First-principles data

Formula	Symmetry	System	Theory	Remark	Formation energy [eV]
CoGaRuZr	F-43m, No. 216	neutral Zr-on-Ga antisite defect (Zr_Ga), relative to the pure elements, supercell of 32 atoms	LDA	doubtful: it includes the strain energy of another functional's geometry	0.4
Al2MnO8W	Cmmm, No. 65	neutral Al-on-W antisite defect (Al_W), relative to the pure elements, supercell of 48 atoms	HSE06	doubtful: it includes the strain energy of another functional's geometry	4.5
La2Au3AgAl4	P-4m2	neutral Au vacancy (5-fold site), 30-atom cell, from the pure elements	MS-PBEl	doubtful: it includes the strain energy of another functional's geometry	3.1
NbPt2S8Sn	C2/m, No. 12	neutral Sn-on-Pt antisite defect (Sn_Pt), relative to the pure elements, supercell of 24 atoms	r2SCAN+rVV10	doubtful: the cells may differ in a second way, such as a distortion that only some of them made, so their differences needn't come from the stated change	-0.4
Ba2O10Ru3	P-1, No. 2	neutral O vacancy defect (Vac_O) (site 2 of 4), relative to the pure elements, supercell of 30 atoms	HSE06	doubtful: it includes the strain energy of another functional's geometry	-0.2
ordered VW0.5Mo0.5S4	P3m1, No. 156	neutral interstitial vanadium, relative to the pure elements, supercell of 36 atoms	BEEF-vdW	doubtful: it includes the strain energy of another functional's geometry	-0.5
PbFCl-type FNdSe	-	neutral Nd vacancy defect (Vac_Nd), relative to the pure elements, supercell of 24 atoms	GGA-PBEsol	-	8.0
Pt2Ta5Ti	P-4m2, No. 115	neutral H at an interstitial site (H_i), relative to the pure elements, supercell of 32 atoms	r²SCAN	-	0.3
ordered Mg0.5Zn0.5Sn2O3	-	neutral Zn-on-Sn antisite defect (Zn_Sn) (site 2 of 4) in a sheet, relative to the pure elements, supercell of 36 atoms	LDA	doubtful: it includes the strain energy of another functional's geometry	0.4
Ga4NP2Sb	P3m1, No. 156	neutral Sb-on-N antisite defect (Sb_N), relative to the pure elements, supercell of 32 atoms	LDA	doubtful: it includes the strain energy of another functional's geometry	-1.0
HfN5NbZr3	I4mm, No. 107	neutral Nb-on-Hf antisite defect (Nb_Hf), relative to the pure elements, supercell of 50 atoms	PET-OMAD-S (machine-learned potential)	doubtful: the cells may differ in a second way, such as a distortion that only some of them made, so their differences needn't come from the stated change	1.5
Cs2Cu3F12Hf	R-3m, No. 166	neutral interstitial F (F_i), relative to the pure elements, supercell of 36 atoms	r2SCAN+D3(BJ)	not the ground state; doubtful: it includes the strain energy of another functional's geometry	-1.1
γ-lead tetragermanate	-	neutral O vacancy defect (Vac_O) (site 5 of 5), relative to the pure elements, supercell of 28 atoms	GGA-PBEsol	-	3.2
ordered Ga0.5Al0.5As0.875Sb0.125	Cm, No. 8	neutral As vacancy defect (Vac_As) (site 7 of 7), relative to the pure elements, supercell of 32 atoms	LDA	doubtful: it includes the strain energy of another functional's geometry	3.5
Zr3Co8Ni	Cm	neutral Co vacancy (site 3 of 4), 36-atom cell, from the pure elements	HSE06	doubtful: it includes the strain energy of another functional's geometry	1.5
Ca2RhZn3	R-3m	neutral Zn vacancy, 24-atom cell, from the pure elements	LDA	doubtful: it includes the strain energy of another functional's geometry	1.4
ordered CdSe0.5Te0.5	P3m1, No. 156	neutral Cd-on-Te antisite defect (Cd_Te), relative to the pure elements, supercell of 36 atoms	r2SCAN+D3(BJ)-ATM+SOC	doubtful: it includes the strain energy of another functional's geometry	3.2
CuGeSr	P-6m2, No. 187	neutral He at an interstitial site (He_i), relative to the pure elements, supercell of 24 atoms	GGA-PBEsol	-	0.9
CS4Se3Y8	R-3m, No. 166	neutral interstitial Y (Y_i), relative to the pure elements, supercell of 32 atoms	PET-OMat-S (machine-learned potential)	-	4.6
Cl6Ge2Mn	C2/m, No. 12	neutral H at an interstitial site (H_i), relative to the pure elements, supercell of 27 atoms	LDA	doubtful: it includes the strain energy of another functional's geometry	0.9
Fe5Hf	F-43m, No. 216	neutral Hf-on-Fe antisite defect (Hf_Fe) (16-fold site), supercell size: 24 atoms, chemical potential limit: Fe-rich	GGA-PBEsol	-	-0.1
Ag2F6GaPd	P-1, No. 2	neutral Pd-on-Ag antisite defect (Pd_Ag), relative to the pure elements, supercell of 30 atoms	rev-vdW-DF2	doubtful: it includes the strain energy of another functional's geometry	1.4
Al3As5Ga3P	P1, No. 1	neutral Ga-on-Al antisite defect (Ga_Al) (site 2 of 3), relative to the pure elements, supercell of 24 atoms	HSE06	doubtful: it includes the strain energy of another functional's geometry	0.3
GeN8Y6Zn	P-42m, No. 111	neutral interstitial Ge (Ge_i), relative to the pure elements, supercell of 32 atoms	r²SCAN	-	-0.2